Calculated properties

crystal & symmetry & system & method & remark & result & measured \\
\hline
Si2Zr & Cmcm & neutral vacancy on the Si sublattice (next to 4 Si and 4 Zr), 30-atom cell, Si-rich & rSCAN & doubtful: it includes the strain energy of another functional's geometry & defect formation energy 1.67 eV & - \\
InNiPdSb & Pmn2_1 & - & r²SCAN & - & unit cell dimension a 3.673 Å; b 6.292 Å; lattice parameter c 6.309 Å; ρ 9.150 g/cc; mean distance to the closest neighbouring atom 2.593 Å; separation of the closest pair of atoms 2.522 Å & - \\
galena (PbS) & - & (001) surface plane, 11.8 Å film & MACE-MPA-0 (machine-learned potential) & - & surface energy σ 0.14 J/m^2 & - \\
GeNi4Si(100) & Pmn2_1 & 3.7 Å film & r2SCAN+SOC & - & electron work function 4.77 eV & - \\
α-Ga2O3 & R-3c & (0001) surface, 6.7 Å film & GGA-PBEsol & - & electron affinity χ 4.09 eV & Ga2O3 (C2/m): electron affinity 4 eV (approximate) \\
rutile-type IrO2 & - & neutral O interstitial, 24-atom cell, O-rich & GGA-PBEsol & doubtful: it includes the strain energy of another functional's geometry & defect formation energy 3.11 eV & - \\
AlGaN8Sc4Y2 & Cmmm & - & GGA-PBEsol & - & vt (polycrystal) 5.067 km/s; Debye temperature from elastic wave velocities 739.1 K & - \\
beta-BMn(001) & - & 6.1 Å film & GGA-PBEsol & - & DOS spin polarization near EF 25.32 %; largest on-site spin moment 2.136 Bohr magnetons & - \\
HfTiIr2Si4 & Pm & neutral Si vacancy (site 4 of 4), 32-atom cell & r²SCAN & - & electronic density of states near the Fermi level (within about 0.4 eV) 0.484 states/eV per atom & - \\
Fe5Ni & R-3m & (11-20) surface, 5.8 Å film & MACE-MPA-0 (machine-learned potential) & - & surface energy σ 1.35 J/m^2 & - \\
O9RuSr3TiZr & P3m1 & - & HSEsol & - & net magnetic moment μ 0.13 μB/atom & - \\
stannite Cu2HgSiTe4 & I-42m & Ga on the Si site, 1 in 4 & BLYP & doubtful: it includes the strain energy of another functional's geometry & substitution energy -0.78 eV & - \\
Au4BiIn7 & Amm2 & Sn on the In site (site 5 of 5), 14.3% Sn & optB86b-vdW & - & electronic density of states near the Fermi level (within about 0.4 eV) 0.358 states/eV per atom & - \\
Al3O6Sc & Cm & neutral vacancy on the O sublattice (next to 2 Al and 1 Sc), 30-atom cell & SCAN & - & calculated maximum gap around the Fermi energy 2.177 eV; calculated gap between the highest occupied and lowest unoccupied levels 2.050 eV & - \\
In2SeTe & P6_3mc & - & HSE & - & calculated minimum direct energy gap 0.865 eV & - \\
InGa2AlSbAs3 & Cm & - & r²SCAN & - & mean bond length at the Sb site for 4-fold coordination 2.643 Å; mean bond length at the As site for 4-fold coordination 2.528 Å & - \\